We ran transition-state theory on RPBE//r2SCAN+rVV10 on the reaction O-Zr(NMe2)3* + O3 → O-Zr(NMe2)2(NMeCH2-OOOH)* (oxidant's insertion; following O-H* + Zr(NMe2)4 → O-Zr(NMe2)3* + HNMe2; the grafted Zr is bonded to one O and one OH of the surface) on low-cristobalite SiO<sub>2</sub>(101) with 4.9 single silanol groups per square nanometre (cell cross-section 1.63 nm² parallel to the surface) (remark: not checked against measurements; a higher saddle may lie on the way; a lower path may exist; a spin crossing wasn't calculated; an electron probably moves on adsorption; its electronic state is in doubt; one determinant describes ozone poorly; other bonds change too; the starting surface has a lower form; the surface has already gained unpaired spins) and found that its log10 of the rate constant of crossing the barrier in s⁻¹ (from the adsorbed state, 100 °C) is 5.0, its log10 of the rate constant of crossing the barrier in s⁻¹ (from the adsorbed state, 200 °C) is 6.8, its log10 of the rate constant of crossing the barrier in s⁻¹ (from the adsorbed state, 300 °C) is 7.9 and its log10 of the rate constant of crossing the barrier in s⁻¹ (from the adsorbed state, 400 °C) is 8.7.
When an O atom (bonded to 2 In and 1 Ga at 1.84 to 2.15 Å) in In-Ga-Zn oxide (amorphous, 3:2:1 metal atomic ratio) (pristine, quenched model 4) is calculated with LAK on r2SCAN geometries (remark: such values missed their lab check; a learned potential made the glass), the quadrupole coupling C_Q of ¹⁷O is 4.80 MHz.